Calculated properties

amorphous In-Ga-Zn-O (In:Ga:Zn = 1:4:1), O atom (bonded to 1 In and 2 Ga; 3.52 Å from the defect) at an O vacancy holding one H (charge +1; as H on metal; the missing O was bonded to 1 In and 2 Ga; nearest metals Ga at 2.0 Å, In at 2.1 Å, Ga at 2.2 Å, Ga at 3.1 Å and In at 3.6 Å) by r2SCAN (remark: such values missed their lab check; a learned potential made the glass) => NQCC C_Q for ¹⁷O 4.99 MHz, η_Q 0.41
amorphous ternary oxide containing gallium and zinc in a mole ratio of 5 to 1, O atom (bonded to 2 Ga and 1 Zn at 1.82 to 1.88 Å), defect-free, melt-quenched sample 7 by LAK on r2SCAN geometries (remark: such values missed their lab check; a learned potential made the glass) => NQCC C_Q for ¹⁷O 5.61 MHz
amorphous ternary oxide containing indium and gallium in a mole ratio of 1 to 2, O atom (bonded to 1 In and 2 Ga; 3.63 Å from the defect) at interstitial H (charge +1; as a hydroxyl; nearest metals Ga at 2.4 Å, Ga at 2.5 Å, In at 3.0 Å, Ga at 3.2 Å and Ga at 3.3 Å) by HSE06 on r2SCAN geometries (remark: such values missed their lab check; a learned potential made the glass; includes a lasting rearrangement of the glass) => NQCC C_Q for ¹⁷O 3.97 MHz
amorphous ternary oxide containing gallium and zinc in a mole ratio of 1 to 1, O atom (bonded to 4 Zn at 1.91 to 2.03 Å), defect-free, melt-quenched sample 4 by LAK on r2SCAN geometries (remark: such values missed their lab check; a learned potential made the glass; the sign means little, as η is near 1) => NQCC C_Q for ¹⁷O 2.33 MHz
amorphous ternary oxide containing indium and gallium in a mole ratio of 1 to 5, O atom (bonded to 3 Ga at 1.86 to 1.94 Å) (the lower in coupling of 2 such), defect-free, melt-quenched sample 7 by r2SCAN with semicore states (remark: such values missed their lab check; a learned potential made the glass) => NQCC C_Q for ¹⁷O 5.17 MHz